Crystal; Symmetry; System; Functional; Remark; Result
Mg3Cd3Se2Te4; P3m1, No. 156; under biaxial strain of -0.5% in the (0001) plane; PBEsol; -; "total energy per atom referenced to zero strain 0.340 meV/atom; ⟨σ∥⟩ (tension positive) -0.349 GPa"
ordered Ga0.75Al0.25Sb0.5As0.5; Fmm2, No. 42; -; PBEsol; -; lowest q = 0 optical phonon frequency ν_opt (minus sign if imaginary) 61.76 cm⁻¹
Zn4OTe3; P-43m, No. 215; -; OFR2; -; volume 22.9 Å³/atom
ordered Mg0.8Zn0.2S0.2Se0.2Te0.6; Cm, No. 8; -; CAM-B3LYP; -; calculated smallest valence-to-conduction band gap at the same k-point 5.118 eV
wurtzite-derived zinc silicon nitride; -; under biaxial strain of -1% in the (001) plane; r2SCAN; -; static relative permittivity 9.1
PbCl2; P21/m; +1.5% biaxial strain in the (100) plane, other dimensions held; PBEsol; without LO-TO splitting; highest Γ-point phonon frequency 186 cm⁻¹
ordered Hf0.5Zr0.5Mo2; F-43m, No. 216; -; r2SCAN; -; "mass per unit volume 9.999 g/cm3; mean nearest-neighbour (NN) spacing 2.831 Å; a 7.572 Å; mean nearest-neighbour (NN) distance of molybdenum for a coordination number of 6 2.677 Å"
PbCdSTe; R3m, No. 160; -; PBEsol; -; formation energy from the elements -0.36 eV per atom
ZrAuZn4; P6/mmm, No. 191; -; PBEsol; -; lowest q = 0 optical phonon frequency ν_opt (minus sign if imaginary) 67.66 cm⁻¹
InAl2N3; I-4m2, No. 119; under biaxial strain of +0.5% in the (001) plane; r2SCAN; -; "a 3.243 Å; c 13.70 Å; mass per unit volume 4.858 g/cm3; mean nearest-neighbour (NN) spacing 1.948 Å; d_min(In–first shell) 2.138 Å; longest center-to-vertex distance in the In coordination polyhedron 2.138 Å"
BaAg2F8; I422, No. 97; -; PBEsol; -; directionally averaged hole effective mass (harmonic mean) 3.205 m_0
CaBiS2Br; C2/m, No. 12; -; PBEsol; -; formation energy from the elements -1.30 eV per atom